DFT results

1. Bi2MnSe2Te2 in R3m, (0001)-plane biaxial strain: +2%, cell clamped out of plane: rev-vdW-DF2 calculated electronic band gap 0.4 eV
2. NbMo in Cmmm: LDA (remark: without LO-TO splitting) highest-frequency Γ mode without LO–TO splitting 257 cm⁻¹
3. kesterite-type Cu2S4SnZn, -2.25% strain along [001], no Poisson relaxation: GGA-PBEsol strain-induced change in total energy 3.481 meV/atom, axial stress under uniaxial loading (tensile positive) -2.419 GPa
4. Ba2O6SnTi in P4/mmm, ε_biax = -1.5% in the (110) plane: GGA-PBEsol a-axis length 4.056 Å, unit-cell parameter c 7.976 Å, density ρ 6.800 g/cm^3, average nearest-neighbor distance ⟨dNN⟩ 2.151 Å, minimum first-shell distance around Ti 1.921 Å, longest Ti bond length in the first coordination shell 2.028 Å